Computed values

| Formula | Symmetry | System | Method | Remark | Net spin moment of the cell [μB] | Largest spin moment on one atom [μB] |
|---|---|---|---|---|---|---|
| magnesium telluride | #216 | Ge atom occupying a Te lattice site, on 1 of 16 sublattice sites | GGA-PBEsol | - | 2 | 0.655 |
| delafossite silver aluminum oxide | #166 | Ni atom occupying an Al lattice site, 14.3% Ni-doped | GGA-PBEsol | - | 1.001 | 0.759 |
| zirconium oxide | #12 | neutral Zr vacancy (site 1 of 2), supercell of 36 atoms | GGA-PBEsol | - | 4 | 0.672 |
| SiBiTe₃ | - | Ge atom occupying a Bi lattice site in a sheet, on 1 of 6 sublattice sites | r2SCAN+rVV10 | doubtful | 0.495 | 0.055 |
| CdI2-type nickel(IV) oxide | - | Br atom occupying an O lattice site, 5.56% Br-doped | optB88-vdW | - | 1 | 0.185 |
| arsenic dioxide | - | P atom occupying an O lattice site (site 1 of 3) in a sheet, on 1 of 16 sublattice sites | LDA | - | 1 | 0.309 |
| pyrite-type SiN₂ | - | Cd atom occupying a Si lattice site, 6.25% Cd-doped | EV93 | - | 1.998 | 0.217 |
| Ba₃NiSb₂O₉ | #164 | Bi atom occupying a Sb lattice site, on 1 of 4 sublattice sites | r²SCAN | - | 2 | 1.707 |
| ZnGaAlS₄ | #82 | Tl atom occupying a Zn lattice site, on 1 of 5 sublattice sites | r2SCAN+D3(BJ)-ATM | - | 1 | 0.218 |
| CoVO4 | C2/m | Ti substituting for V, 1 in 6 | r2SCAN+rVV10 | - | 1 | 0.725 |
| In₆P₄AsSb | #156 | neutral In vacancy (site 1 of 6), supercell of 36 atoms | LDA | doubtful: the moment doesn't fit the electron count, so bands are partly filled on this k-mesh | 1.633 | 0.348 |
| stannite-type AZTS | - | Br atom occupying a S lattice site, on 1 of 16 sublattice sites | LDA | doubtful | 0.024 | 0.004 |
| scandium tribromide | - | Se atom occupying a Br lattice site in a sheet, 16.7% Se-doped | LDA | - | 1 | 0.323 |
| copper iron tin sulfide | #111 | neutral Sn self-interstitial, supercell of 32 atoms | HSE06 | - | 1.998 | 3.457 |
| indium(II) telluride | #12 | neutral In vacancy (site 1 of 3), supercell of 36 atoms | LDA | doubtful | 0.000 | 0.000 |
| Bi₂S₂Se | - | neutral Bi-on-S antisite defect in a sheet, supercell of 35 atoms | r²SCAN | - | 1 | 0.301 |